First-principles data

We ran DFT (r2SCAN) on Bi1 Ga1 O3 (space group P3_1, no. 144) and found that its D_calc is 8.61 g cm⁻³, its signed distance to the hull of all other phases (positive above) is 64 meV per atom and its cohesive energy E_c is 4.37 eV/atom.
When Co1 Pd5 Si3 (space group Amm2, no. 38) is calculated with DFT (PBEsol), the D_calc is 9.32 g cm⁻³, the signed distance to the hull of all other phases (positive above) is 37 meV per atom and the D(E_F) is 0.44 per eV per atom.
When Cu2 Ga2 Se5 Ta1 (space group R-3m, no. 166) is calculated with r2SCAN+rVV10, the D_calc is 7.22 g cm⁻³, the signed distance to the hull of all other phases (positive above) is 237 meV per atom, the cohesive energy E_c is 4.02 eV/atom and the D(E_F) is 0.24 per eV per atom.
We ran r2SCAN+rVV10 on Cu2 Mo2 S5 (space group P-1, no. 2) and found that its D_calc is 5.17 g cm⁻³, its signed distance to the hull of all other phases (positive above) is 27 meV per atom, its cohesive energy E_c is 4.67 eV/atom and its D(E_F) is 0.08 per eV per atom.
We ran DFT (r2SCAN) on KBaZnFeO4 (space group P-1) and found that its D_calc is 4.76 g cm⁻³, its signed distance to the hull of all other phases (positive above) is 65 meV per atom and its cohesive energy E_c is 4.52 eV/atom.
We ran r2SCAN+U on Hf1 Mn1 O3 (space group P6_3cm, no. 185) and found that its D_calc is 7.74 g cm⁻³ and its signed distance to the hull of all other phases (positive above) is 19 meV per atom.
When LiAg2F6 (space group P321) is calculated with DFT (r2SCAN), the D_calc is 4.94 g cm⁻³, the signed distance to the hull of all other phases (positive above) is 34 meV per atom and the cohesive energy E_c is 3.07 eV/atom.
We ran r2SCAN+rVV10 on Ga4 S1 Se3 (space group P3m1, no. 156) and found that its D_calc is 4.79 g cm⁻³, its signed distance to the hull of all other phases (positive above) is 8 meV per atom and its cohesive energy E_c is 3.61 eV/atom.
We ran DFT (r2SCAN) on Fe1 O4 Ta1 (space group Cm, no. 8) and found that its D_calc is 6.58 g cm⁻³, its signed distance to the hull of all other phases (positive above) is 154 meV per atom and its cohesive energy E_c is 6.35 eV/atom.
When Rb4KBaMg8Ga8(NO)F48·2H2O (space group P1, no. 1) is calculated with DFT (r2SCAN), the D_calc is 3.46 g cm⁻³, the signed distance to the hull of all other phases (positive above) is 23 meV per atom and the cohesive energy E_c is 4.42 eV/atom.
When Sb2 Se5 W1 (space group C2, no. 5) is calculated with r2SCAN+rVV10, the D_calc is 6.61 g cm⁻³, the signed distance to the hull of all other phases (positive above) is 65 meV per atom and the cohesive energy E_c is 3.78 eV/atom.
We ran DFT (r2SCAN) on Co2 In1 Pr2 (space group I4_1/amd, no. 141) and found that its D_calc is 7.36 g cm⁻³, its signed distance to the hull of all other phases (positive above) is 72 meV per atom and its D(E_F) is 0.73 per eV per atom.